gaseous MnCp(CO)3 by PBE0-D3(BJ) → molecular dipole moment 3.45 D, orbital energy of the HOMO -6.88 eV, calculated frontier orbital energy gap 6.36 eV, ZPVE 295.2 kJ/mol, standard-state entropy at 298 K 439 J/(mol K), harmonic vibrational frequency of the most intense IR band 2064 cm-1
HfNBr* → HfN* + Br* on the Hf/N-terminated HfN(100) surface by rev-vdW-DF2 (remark: this method puts whole depositions too far uphill; the program warned about an electronic state) → reaction energy for separately adsorbed reactants and products 0.37 eV
InGaZnO4 (amorphous), O atom (neighbours Ga at 1.92 Å (which has 5 O), Zn at 1.92 Å (3 O), Zn at 1.97 Å (4 O); 3.32 Å from the defect) at an O vacancy (charge 0; the missing O was bonded to 1 In, 1 Ga and 2 Zn; nearest metals Ga at 1.8 Å, In at 2.3 Å, Zn at 2.5 Å, Zn at 2.5 Å and Zn at 3.2 Å), 1 eV broadening, energies calibrated against the measured ZnO peak by r2SCAN with a full core hole (remark: such values missed their lab check; a learned potential made the glass) → oxygen K-edge XAS onset (0.25 Mb cross-section threshold) 531.82 eV, centre of gravity of the oxygen K-edge X-ray absorption spectrum over 528–548 eV 538.42 eV, X-ray absorption peak energy E_p (O K edge, 1st of 2 peaks) 534.0 eV, absorption peak position E_peak at the O K edge (peak 2 of 2) 540.6 eV
gaseous AlI2⁺, singlet, cation of: aluminium diiodide by ωB97X-D3(BJ) → centre-to-ligand Al–I distance 2.338 angstrom, iodine–aluminum–iodine angle 180 °
RhZrGe (space group Pnma), geometry optimized at the r²SCAN level, axis convention b < a < c by LAK → ρ₀λ product along a (constant mean free path approximation) 23.7 ×10⁻¹⁶ Ω m², product of bulk resistivity and electron mean free path for current along b, with constant mean free path 15.2 ×10⁻¹⁶ Ω m², ρ₀λ product along c (constant mean free path approximation) 14.9 ×10⁻¹⁶ Ω m², product of bulk resistivity and electron mean free path ρ_0λ (constant λ, conductivity averaged over directions) 17.1 ×10⁻¹⁶ Ω m²
overlayer of CH3C on Al-terminated Al3Ti(110), supercell area of 1.4 nm² by rev-vdW-DF2 (remark: not checked against measurements; the surface itself rearranges; at best metastable in rev-vdW-DF2) → average formation energy per adsorbed species at 8.6 per square nanometre, relative to CH4 and H2 in the gas phase 2.42 eV
fluorinated α-Al2O3(0001), with 15.3 F per nm², reaction Al* + 3 F* + TMEDA(g) → Al vacancy + AlF3(TMEDA)(g) (TMEDA = tetramethylethylenediamine) at a top Al atom (originally bonded to 3 O and 3 F), 1.37 nm² cell by HSE06-D3(BJ)//r2SCAN+rVV10 (remark: not checked against measurements) → energy of the overall reaction per atom removed 2.49 eV
loss of one H atom from adsorbed CNH2 to the surface, forming CNH* and H*, on Si-terminated WSi2(112) in the tetragonal phase by r2SCAN+rVV10//rev-vdW-DF2 (remark: the same calculation in rev-vdW-DF2 missed its lab check; the surface itself rearranges) → transition-state energy relative to the adsorbed reactant 1.12 eV
multilayer MoSe2 (N = 4 layers) in AbA/BcB/CaC/AbA registry, atomic planes listed from the bottom, A/B/C for anions and a/b/c for cations by rev-vdW-DF2 with spin-orbit coupling (remark: not checked against measurements) → VB edge position at Γ relative to E_vac on the upper side -5.288 eV, share of the VBM partial charge density in layer 1 from the bottom 3 %, share of the VBM partial charge density in layer 2 from the bottom 24 %, share of the VBM partial charge density in layer 3 from the bottom 52 %, share of the VBM partial charge density in layer 4 from the bottom 21 %, E_C − E_vac,top at 0.56 of the Γ→K path -4.387 eV
polar o-Hf0.5Zr0.5O2 with 3.12% of the cations replaced by Mg and 1.56% of the O sites left vacant as compensation, (111) film, ε_xx = ε_yy = -3%, single SQS cell (Zr16Hf15MgO63) by r2SCAN (remark: not checked against measurements) → unit-cell edge length a 5.188 angstrom, b lattice parameter 5.010 angstrom, c-axis lattice parameter 5.044 angstrom
bare Cu(111), reaction [C5H7N2]* + Ru(tmm)(CO)3 → [C5H7N2]Ru(tmm)(CO)2* + CO (Ru(tmm)(CO)3 = tricarbonyl(trimethylenemethane)ruthenium) at a full inhibitor layer of 1,3-dimethylimidazol-2-ylidene (bound by IMe → C5H7N2* + ½ H2; 3.4 per nm²), 1.48 nm² cell, gas at 10 Pa by transition-state theory on r2SCAN+rVV10 (remark: not checked against measurements; from a constrained structure, not a true saddle; with estimated vibrations) → log10 of the first-order pre-exponential factor for reaction of the adsorbed species in s⁻¹ at 250 °C 13.0, log10 of the rate constant from the adsorbed state in s⁻¹ at 250 °C -25.1
isolated Ar⁰–Ag⁰ atom pair, vs. E_cm, classical scattering on the repulsive part of V(r), lowest state found by scalar-relativistic ωB97M-V (remark: not checked against measurements) → transport cross section at 100 eV 4.04 Å², transport cross section at 300 eV 2.45 Å², transport cross section at 1000 eV 1.32 Å², transport cross section at 3000 eV 0.648 Å²